Simulation summary

- BaI2 (space group Fm-3m): r2SCANh computed min. direct gap 4.57 eV, computed SOC-corrected band gap 4.51 eV, density 4.51 g/cm³, decomposition energy (negative if stable) 9 meV per atom; vs observed: BaI2 (Pnma): density = 5.15 g/cm³ (printed as specific gravity)
- MnS2 (space group P-3m1, No. 164): r2SCAN+rVV10 computed min. direct gap 0.81 eV
- RbCrSe2 (space group R3m, No. 160): HSE06 hybrid DFT computed min. direct gap 2.14 eV
- KBiCu2O4 (space group P4/mmm, No. 123): r2SCAN+rVV10 computed min. direct gap 0.18 eV
- Cs5Ni2Au3O10 (space group P1, No. 1): r2SCAN+U computed min. direct gap 1.46 eV
- LuAlO3 perovskite: HSE06 hybrid DFT computed min. direct gap 7.74 eV, density 8.36 g/cm³; vs observed: density = 8.34 g/cm³ (perovskite, single crystal)
- SrGeTeO6 (space group P312, No. 149): r2SCAN+rVV10 computed min. direct gap 4.21 eV
- Ca2ZnAs2 (space group Cmc2_1, No. 36): HSE06 hybrid DFT computed min. direct gap 1.62 eV, density 4.09 g/cm³, decomposition energy (negative if stable) -76 meV per atom
- MgSnF6 (space group R-3, No. 148): HSE06 hybrid DFT computed min. direct gap 7.80 eV
- La2PCl3 (space group Pn-3m, No. 224): r2SCAN+rVV10 computed min. direct gap 1.58 eV
- Ac3AgGeS7 (space group P6_3, No. 173): HSE06 hybrid DFT computed min. direct gap 3.31 eV, density 5.99 g/cm³, decomposition energy (negative if stable) -36 meV per atom
- ferroelectric RDP (RbH2PO4): HSE06 hybrid DFT computed min. direct gap 7.00 eV, density 2.76 g/cm³, decomposition energy (negative if stable) -20 meV per atom; vs observed: RbH2PO4 (tetragonal, I-42d): density = 2.8 g/cm³ (single crystal, 298 K)